Crystal & Symmetry & System & Functional & Result \\
\hline
Fe1 Ge1 Ni2 O6 & R3 & Si substitutional on Ge, 1 out of 4 & DFT-r2SCAN & lattice constant a 4.917 Å; lattice constant c 13.49 Å; mean distance from the doped site to its 6 nearest neighbours 1.804 Å; change in volume per atom -1.088 % \\
Co1 Pt5 & Amm2 & Pd substitutional on Pt (site 3 of 5), 1 out of 30 & DFT-PBEsol & lattice constant a 4.539 Å; lattice constant b 2.717 Å; lattice constant c 14.12 Å; mean distance from the doped site to its 12 nearest neighbours 2.723 Å; change in volume per atom -0.130 % \\
Si1 Zr2 & I4/mcm & Co substitutional on Si, 1 out of 8 & DFT-r2SCAN & lattice constant a 6.587 Å; lattice constant c 5.332 Å; mean distance from the doped site to its 10 nearest neighbours 2.756 Å; change in volume per atom -0.620 % \\
CuAu-type CuInS$_{2}$ & - & Ge substitutional on Cu, 1 out of 8 & DFT-r2SCAN & lattice constant a 3.995 Å; lattice constant c 5.524 Å; mean distance from the doped site to its 4 nearest neighbours 2.622 Å; change in volume per atom 3.889 % \\
Ag2 Ge4 La3 Rh2 & Immm & Pt substitutional on Ag, 1 out of 6 & DFT-r2SCAN & lattice constant a 4.209 Å; lattice constant b 4.354 Å; lattice constant c 25.71 Å; mean distance from the doped site to its 3 nearest neighbours 2.505 Å; change in volume per atom -0.630 % \\
Co1 Ga3 Ti2 & P6$_{3}$/mmc & - & DFT-r2SCAN & lattice constant a 5.041 Å; lattice constant c 7.832 Å; density 7.011 g/cm³; mean distance to the nearest neighbour 2.580 Å; shortest distance between two atoms 2.450 Å \\
SrPb2O2Cl2 & C2/m & - & r²SCAN+rVV10 & lattice constant a 13.25 Å; lattice constant b 3.880 Å; lattice constant c 8.109 Å \\
Ge3Si3C4 & Imm2 & In substituting for Ge (site 1 of 3), 1 in 15 & DFT-r2SCAN & lattice constant a 3.265 Å; lattice constant b 3.315 Å; lattice constant c 24.02 Å; mean distance from the doped site to its 4 nearest neighbours 2.185 Å; change in volume per atom 1.138 % \\
As1 Au2 Fr1 & P2$_{1}$/m & Si substitutional on As, 1 out of 8 & DFT-PBEsol & lattice constant a 4.730 Å; lattice constant b 7.541 Å; lattice constant c 7.789 Å; mean distance from the doped site to its 4 nearest neighbours 2.358 Å; change in volume per atom 0.121 % \\
Hf4Mn & I4/m & Zr substituting for Hf, 1 in 20 & DFT-r2SCAN & lattice constant a 7.810 Å; lattice constant c 3.233 Å; mean distance from the doped site to its 12 nearest neighbours 3.093 Å; change in volume per atom 0.167 % \\
Al3 Ga1 N6 Sc2 & P4mm & Y substitutional on Sc (site 1 of 2), 1 out of 8 & DFT-r2SCAN & lattice constant a 3.041 Å; lattice constant c 12.72 Å; mean distance from the doped site to its 6 nearest neighbours 2.243 Å; change in volume per atom 1.846 % \\
As4 Y3 Zr1 & Cmmm & - & DFT-r2SCAN & lattice constant a 8.106 Å; lattice constant b 11.42 Å; lattice constant c 4.036 Å \\
Cr2 Mo1 O6 V1 & R3 & - & DFT-PBEsol & lattice constant a 4.710 Å; lattice constant c 14.78 Å \\
CoFeNiO4 & Imma & - & DFT-r2SCAN & lattice constant a 5.754 Å; lattice constant b 5.763 Å; lattice constant c 8.267 Å \\
Ba4 Br4 Ge1 & P$\bar{1}$ & - & DFT-HSE06 & lattice constant a 4.844 Å; lattice constant b 8.493 Å; lattice constant c 10.63 Å; density 3.914 g/cm³; mean distance to the nearest neighbour 3.273 Å; mean distance from Ge to its 6 nearest neighbours 3.248 Å \\
Cu2 Ir1 Ni1 Sc4 & R$\bar{3}$m & Co substitutional on Ni, 1 out of 4 & DFT-r2SCAN & lattice constant a 4.532 Å; lattice constant c 22.20 Å; mean distance from the doped site to its 8 nearest neighbours 2.749 Å; change in volume per atom -0.299 % \\